Compound  Case  Theory  Remark  Result
amorphous SiO2 surface at a coverage of 4.1 OH per nm²  N atom (in C9H24HfN3; bonded to 2 C and Hf; one of 2 alike) of the adsorbed product of the step O-H* + Hf(NEtMe)4 → O-Hf(NEtMe)3* + HNEtMe, adsorption density 0.69 nm⁻²  HSE06 ΔSCF on r²SCAN+rVV10 geometries  not checked against measurements; one small patch, and a learned potential made the glass; the surface is metastable, as it has a lower form; the product may have lower forms  nitrogen 1s core-level shift (CLS) from the N site with 2 C and one Hf as nearest neighbours in an isolated Hf(NEtMe)4 molecule 0.51 eV
beta-trisilicon tetranitride  V(N)-Mg(Si), charge +1, on the N site with 3 Si at 1.73 Å, atom: N with 2 Si at 1.65 to 1.66 Å and 1 Mg at 1.90 Å, 1.9 Å from the defect  r²SCAN ΔSCF  such values missed their lab check  nitrogen 1s core-electron binding energy minus its value at the same site in the defect-free lattice -1.24 eV; N 1s core-level shift with respect to the site-averaged pristine bulk value -1.14 eV; initial-state contribution to the N 1s core-level shift relative to the same site in the perfect crystal -1.24 eV; final-state contribution to the N 1s core-level shift relative to the same site in the perfect crystal 0.00 eV